Crystal & Space group & Case & Functional & Remark & ¹¹⁵In hyperfine A-tensor eigenvalue with the smallest absolute value [MHz] & Intermediate-magnitude principal value of the ¹¹⁵In hyperfine tensor [MHz] & Largest-magnitude principal value of the ¹¹⁵In hyperfine tensor [MHz] \\
\hline
zinc-blende InP & F-43m & Mg on In's site next to P on In's site, charge 0, spin 1/2, about C1 symmetry, nucleus: In with 4 P at 2.54 to 2.61 Å, 6.46 Å from the atom with the most spin & HSE06 & the isotropic part lacks core polarization & 127 & 130 & 149 \\
bixbyite In2O3 & - & Au-on-In substitution (Au_In), charge +1, spin 1/2, on the In site with 6 O at a mean 2.18 Å, about Ci symmetry, nucleus: In with 6 O at 2.12 to 2.27 Å, 3.38 Å from the atom with the most spin, mean of 2 alike & HSE06 & this charge is never the stable one; the isotropic part lacks core polarization & -46.0 & -48.7 & -49.9 \\